Calculated properties

With r2SCAN on r2SCAN+rVV10 geometries, we obtain for a surface Cu atom (bonded to 9 Cu, and to Cl and Mo of the adsorbate; level with the adsorbate-free surface's top heavy atom; one of 2 alike) beside reacted MoOCl4 (split into Cl3MoO (on Cu) and Cl (on Cu)) on Cu(111) (clean surface) (adsorbate coverage of 1.14 per nm²) (remark: other products may be lower) a Bader charge of Cu (ground state) of 0.14 e, a Bader charge of Cu (with the core hole, counting its charge) of 0.65 e and a range of the initial-state Cu 2p3/2 shifts over the like atoms (highest less lowest) of 0.22 eV.